Calculated properties

PBEsol predicts that ScAuSe2 (space group P-3m1) (remark: without LO-TO splitting) has a highest zone-center phonon of 234 cm-1.
PBEsol gives Be2C3 (space group Pnnm) (+1.2% uniaxial strain along [010]) (remark: without LO-TO splitting) a highest zone-center phonon of 1855 cm-1.
r2SCAN gives Mg4SnSiO8 (space group F-43m) (remark: without LO-TO splitting) a highest zone-center phonon of 805 cm-1.
r2SCAN predicts that monoclinic MgHg3S2Te2 (space group Pm) (-0.8% biaxial strain in the (001) plane) (remark: without LO-TO splitting) has a highest zone-center phonon of 344 cm-1.
CHGNet 0.3.0+D3(BJ) (machine-learned potential) gives triclinic Nb2O2IBr3 (space group P1) (+1% uniaxial strain along [010]) (remark: without LO-TO splitting) a highest zone-center phonon of 427 cm-1.
PBEsol gives tetragonal Al4NAs2Bi (space group I-4) (remark: without LO-TO splitting) a highest zone-center phonon of 544 cm-1.
r2SCAN predicts that trigonal LiIrS2 (space group P-3m1) (remark: without LO-TO splitting) has a highest zone-center phonon of 344 cm-1.
r2SCAN gives rhombohedral TiV2MoO6 (space group R3) (+2.4% biaxial strain in the (11-20) plane, other dimensions held) (remark: doubtful; without LO-TO splitting) a highest zone-center phonon of 616 cm-1.
PET-OMAD-S (machine-learned potential) predicts that tetragonal Ga5N4As (space group I-4m2) (on the lattice of Al5N4As) (remark: without LO-TO splitting) has a highest zone-center phonon of 672 cm-1.
PBEsol predicts that tetragonal PtCu2Al (space group I-4m2) (remark: without LO-TO splitting) has a highest zone-center phonon of 291 cm-1.
rVV10 predicts that rhombohedral SnGeBi2Te5 (space group R3m) (+2.4% uniaxial strain along [1-100], other dimensions held) (remark: without LO-TO splitting) has a highest zone-center phonon of 156 cm-1.
PBEsol predicts that tetragonal TiPd5Si4 (space group P4/mmm) (remark: without LO-TO splitting) has a highest zone-center phonon of 305 cm-1.
SevenNet-0 (machine-learned potential) gives Zn4Te3O (space group P-43m) (remark: without LO-TO splitting) a highest zone-center phonon of 259 cm-1.
r2SCAN predicts that orthorhombic Ba2Sc2AsP (space group Imma) (remark: without LO-TO splitting) has a highest zone-center phonon of 300 cm-1.
HISS predicts that TiP-type molybdenum monocarbide (at 12 GPa) (remark: without LO-TO splitting) has a highest zone-center phonon of 780 cm-1.
MACE-MPA-0 (machine-learned potential) gives RuRhGaGe (space group F-43m) (remark: without LO-TO splitting) a highest zone-center phonon of 185 cm-1.